Calculated properties

We ran r²SCAN+U with independent particles and HSE06's gap, at long wavelengths on delafossite CuFeO2 (R-3m) (gap: HSE06, wavelength: 589, thickness: 100) and found that its zero-frequency IPA refractive index n(0) is 2.50 and its independent-particle birefringence Δn in the long-wavelength limit is 0.130. We ran r2SCAN meta-GGA on tetragonal MnGaSn (I4/mmm) and found that its bulk modulus K is 67 GPa. When SrMgCl4 (I41/a) is calculated with HSE06 hybrid DFT, the computed minimum direct band gap is 6.70 eV. We ran r2SCAN meta-GGA on Sc3CBi (Pm-3m) and found that its shear modulus of elasticity is 72 GPa and its Young's modulus is 174 GPa. When the (1 0 0) facet of tetragonal Sn₄SbTe₃ (I4/mmm) is calculated with r²SCAN+rVV10, the WF is 4.42 eV. We ran r²SCAN, for the best-conducting or the mean polarisation on orthorhombic ThCo₂Al₁₀ (Cmcm) (remark: above a zero of ε1 at 1.10 eV that is too damped to count) and found that its energy of the first plasmon for the polarisation of highest conductivity or averaged over polarisations is 16.62 eV. When monoclinic Li₂Cd₅ (C2/c) is calculated with r2SCAN meta-GGA, the ΔEf is -0.19 eV/atom. We ran HSE06 hybrid DFT on rhombohedral Dy₆IrO₁₂ (R3̄) (remark: 4f levels left out) and found that its computed Eg is 2.02 eV.